First-principles data

Within r2SCAN, an O atom (bonded to 1 In and 3 Zn; 3.28 Å from the defect) at an O vacancy (charge 0; the missing O was bonded to 1 In, 1 Ga and 1 Zn; nearest metals In at 1.6 Å, Ga at 1.7 Å, Zn at 1.8 Å, In at 3.7 Å and Zn at 4.0 Å) in a-InGaZnO4 at a low density of 4.75 g/cm³ (remark: not checked against measurements; a learned potential made the glass; with the core hole its sign may differ) is found to have a ΔEB(O 1s, initial state) with respect to the pristine-film O average of 0.53 eV and an initial-state contribution to the O 1s binding energy shift, referenced to the same atom with no defect present of -0.23 eV.